{"formula": "elemental sulfur", "sg": "P3₁21, no. 152", "expt.": "S (Fddd): size of the birefringence = 0.291 (at 589 nm); S (α, orthorhombic, Fddd): refractive index = 2.0377 (at 589 nm, orthorhombic)", "xc": "r2SCAN+rVV10 shifted to the HSE06 gap", "n(0)": 2.32, "optical permittivity ε_opt": 5.38, "index of refraction at 589 nm": 2.45, "long-wavelength birefringence": 0.611, "birefringence (λ = 589 nm)": 0.712, "Abbe number (νd)": 12}
{"formula": "SrBr₂·2H₂O", "sg": "C2/m, no. 12", "xc": "r2SCAN+rVV10", "me* [m_e]": 0.41}
{"formula": "C7H12N2O3", "sg": "P-1", "xc": "r2SCAN+rVV10", "calculated bandgap [eV]": 4.3}
{"formula": "LaIr₃Al₂", "sg": "P6/mmm, no. 191", "xc": "DFT-r2SCAN", "avg. Bader charge (La) [e]": 1.64, "avg. Bader charge (Ir) [e]": -1.91, "avg. Bader charge (Al) [e]": 2.05}
{"formula": "SrAu₂P", "sg": "I4̄m2, no. 119", "xc": "DFT-r2SCAN", "mean Bader atomic volume of strontium [Å^3]": 18.6, "mean Bader atomic volume of gold [Å^3]": 27.7, "mean Bader atomic volume of phosphorus [Å^3]": 18.1}
{"formula": "ordered Rb₀.₇₅Li₀.₂₅Si", "sg": "Pnma, no. 62", "xc": "DFT-HSE06", "calculated bandgap [eV]": 2.0}
{"formula": "Cs₃VF₈", "sg": "P6₃mc, no. 186", "xc": "DFT-HSE06", "calculated bandgap [eV]": 1.7}
{"formula": "RuAuZn₂", "sg": "P4/mmm, no. 123", "xc": "DFT-r2SCAN", "local magnetic moment on Ru [μ_B]": 0.25}
{"formula": "KAcPo₂", "sg": "R3̄m, no. 166", "xc": "r2SCAN+rVV10", "m*_DOS (electrons) [m_e]": 1.2, "CB effective density of states at 300 K [per cm³]": 3.4e+19, "gap to the next-higher conduction band [eV]": 1.63, "hole effective mass mh* [m_e]": 0.79, "hole DOS mass mdh [m_e]": 1.3, "effective density of states in the valence band at 300 K [per cm³]": 3.7e+19}
{"formula": "Mg₂Co", "sg": "Fddd, no. 70", "xc": "DFT-r2SCAN", "plasma energy ħω_p [eV]": 4.31, "r.m.s. Fermi speed [×10⁵ m/s]": 6.62, "ρ0λ product [×10⁻¹⁶ Ω m²]": 20.1, "minimum plasma frequency [eV]": 3.96, "maximum plasma frequency [eV]": 4.48, "resistivity scaling figure of merit ρλ for the best axis [×10⁻¹⁶ Ω m²]": 19.2}
{"formula": "Ca₂Pt₂Ga", "sg": "Immm, no. 71", "xc": "DFT-r2SCAN", "shortest Pt–Ga distance [angstrom]": 2.55, "shortest Ca–Pt distance [angstrom]": 3.06}
{"formula": "Y2MnSn2", "sg": "C2/m", "xc": "DFT-r2SCAN", "plasma energy ħω_p [eV]": 1.36, "r.m.s. Fermi speed [×10⁵ m/s]": 2.43, "ρ0λ product [×10⁻¹⁶ Ω m²]": 73.3, "minimum plasma frequency [eV]": 1.11, "maximum plasma frequency [eV]": 1.66, "resistivity scaling figure of merit ρλ for the best axis [×10⁻¹⁶ Ω m²]": 50.6}
{"formula": "CrMn₂GeN", "sg": "I4/mcm, no. 140", "xc": "DFT-r2SCAN", "fractional change in magnetic moment per fractional change in volume": 0.94, "bulk modulus −V(∂P/∂V) [GPa]": 99.4}
{"formula": "La₄IrTe₂S", "sg": "P2/m, no. 10", "xc": "r2SCAN+rVV10", "cell volume per atom [Å³/atom]": 30}
{"formula": "C₄H₁₄N₂O₇S₂Zn", "sg": "P1̄, no. 2", "xc": "DFT-HSE06", "calculated Eg^dir [eV]": 6.30, "calculated Eg (with SOC) [eV]": 6.25}
{"formula": "Ca₅Pt₂Ag₂", "sg": "Cmce, no. 64", "xc": "DFT-r2SCAN", "N(EF) including spin-orbit coupling [per eV per atom]": 0.51}